Crystal, Case, Method, Zero-point energy [eV]
gaseous AlEt2⁺, "singlet, cation of: diethylaluminium", ωB97X-D3(BJ), 3.548